Calculated properties

crystal	space group	functional	result
tetragonal Co2 Ga1 W1	P4/mmm, tetragonal	r2SCAN	ε_2^inter(0.5 eV) 34; ε_2^inter(0.75 eV) 33; ε_2^inter(1 eV) 43; ε_2^inter(1.25 eV) 34; ε_2^inter(1.5 eV) 27; ε_2^inter(2 eV) 20
monoclinic Ni1 Rh2 Se4	C2/m, monoclinic	r2SCAN	ε_2^inter(3 eV) 12; ε_2^inter(5 eV) 6.7
trigonal Au4 In2 Sr3 Zn2	P-3m1, trigonal	r2SCAN	ε_2^inter(0.5 eV) 71; ε_2^inter(0.75 eV) 43; ε_2^inter(1 eV) 19; ε_2^inter(1.25 eV) 14; ε_2^inter(1.5 eV) 15; ε_2^inter(2 eV) 13
orthorhombic Ca1 Pd3 Sn1	Cmcm, orthorhombic	r2SCAN	ε_2^inter(0.5 eV) 85; ε_2^inter(0.75 eV) 45; ε_2^inter(1 eV) 32; ε_2^inter(1.25 eV) 30; ε_2^inter(1.5 eV) 20; ε_2^inter(2 eV) 14
orthorhombic B3 Mo1 V1	Cmcm, orthorhombic	r2SCAN	ε_2^inter(3 eV) 13; ε_2^inter(5 eV) 9.9
orthorhombic Rh2 Sn1 Sr2	Fdd2, orthorhombic	r2SCAN	ε_2^inter(0.5 eV) 47; ε_2^inter(0.75 eV) 37; ε_2^inter(1 eV) 22; ε_2^inter(1.25 eV) 20; ε_2^inter(1.5 eV) 23; ε_2^inter(2 eV) 15
cubic B1 Sc6 Sn2	Fm-3m, cubic	r2SCAN	ε_2^inter(0.5 eV) 40; ε_2^inter(0.75 eV) 23; ε_2^inter(1 eV) 7.7; ε_2^inter(1.25 eV) 7.6; ε_2^inter(1.5 eV) 14; ε_2^inter(2 eV) 18
tetragonal In2 La1 Pb1	P4/mmm, tetragonal	r2SCAN	ε_2^inter(3 eV) 10; ε_2^inter(5 eV) 7.1
orthorhombic Sn3 Sr2 Zn1	Pmm2, orthorhombic	r2SCAN	ε_2^inter(3 eV) 12; ε_2^inter(5 eV) 5.1
orthorhombic Cr1 Ir1 Ni1 W1	Pmmm, orthorhombic	r2SCAN	ε_2^inter(3 eV) 28; ε_2^inter(5 eV) 10
tetragonal Fe1 Ge2 Ru1 Sr1	I-4m2, tetragonal	r2SCAN	ε_2^inter(0.5 eV) 13; ε_2^inter(0.75 eV) 18; ε_2^inter(1 eV) 21; ε_2^inter(1.25 eV) 22; ε_2^inter(1.5 eV) 22; ε_2^inter(2 eV) 16
monoclinic Ag1 Ca2 Ga2	C2/m, monoclinic	r2SCAN	ε_2^inter(3 eV) 6.6; ε_2^inter(5 eV) 5.3